Computed values

At the PET-OMAD-S (machine-learned potential) level, tetragonal CaRuSn in P4/nmm, No. 129 shows a C44 of 8.60 GPa, an isotropic Poisson ratio (VRH) of 0.317, a polycrystalline longitudinal sound velocity of 3.785 km s⁻¹, an isotropic aggregate V$_S$ of 1.958 km s⁻¹ and a Θ$_D$ (elastic) of 229.4 K. At the PET-MAD-S 1.6 (machine-learned potential) level, BaSr2Ca3 in P4/mmm (remark: doubtful: it relaxed to a cell whose proportions differ from the given one's by over 8%) shows a C44 of 14.80 GPa and an isotropic Poisson ratio (VRH) of 0.308.